[DFT-HSE06] Mg4N2HF [No. 74]: volumetric mass density = 2.731 g/cm³, average nearest-neighbor distance = 2.158 angstrom, a = 6.273 angstrom, unit-cell edge length b = 6.283 angstrom, unit cell dimension c = 8.961 angstrom, avg. distance from F to its 6 NNs = 2.384 angstrom
[DFT-PBEsol] MoNbW6Ta2 [No. 38]: K0 = 281 GPa
[LMBJ] In6TeSe2S12 [No. 87]: conduction-band effective mass = 0.40 m0
[DFT-PBEsol] GaAgS2O8 [No. 12]: K0 = 46 GPa
[DFT-r2SCAN] IrRh [Pmmn]: density of electronic states g(E) within roughly 0.4 eV on either side of the Fermi level = 1.058 states/eV per atom
[DFT (LDA)] Al9CoMo2 [No. 1]: density of electronic states g(E) within roughly 0.4 eV on either side of the Fermi level = 0.515 states/eV per atom
[DFT-HSE06] B5N4As [No. 119]: volume per atom = 7.1 Å³/atom
[DSH] Bi2Ge3O9 [P63/m], Sr substituting for Bi, 1 in 4: calculated maximum gap around the Fermi energy = 3.468 eV, total spin moment per cell = 1 μB, maximum spin magnetic moment on a single atom = 0.219 μB
[DFT-r2SCAN] Zr6AuGa [Pm-3], Si substituting for Ga, 1 in 4: a = 5.487 angstrom, ⟨dNN⟩ (dopant site, 12-fold coordination) = 3.047 angstrom, relative change in mean atomic volume = -0.446 %
[BEEF-vdW] PtRb2Te2 [No. 71], (100) surface plane, slab thickness = 10.0 Å (remark: doubtful): workfunction = 3.54 eV
[r2SCAN+SOC] ZnTa3C2 [No. 194], Ti on the Ta site (6-fold site), 1 of 24 replaced: substitution energy = -0.94 eV
[r2SCAN-L] PtHfS2Se2 [No. 164]: calculated maximum gap around the Fermi energy = 0.640 eV, calculated HOMO-LUMO gap = 0.640 eV